DFT results

Calculations on molybdenum at a substitutional site (MoGe) (site 2 of 2) in 4H-Ge (P6$_3$/mmc) (1 in 32) with HSE (remark: doubtful: it includes the strain energy of another functional's geometry) yield a substitution energy E$_{sub}$ of 2.90 eV. Calculations on aluminum on the germanium site (AlGe) (site 2 of 4) in Sn$_3$Ge$_4$S$_3$Se$_4$ (Cm) (1 in 12) with GGA-PBEsol yield a substitution energy E$_{sub}$ of -0.37 eV.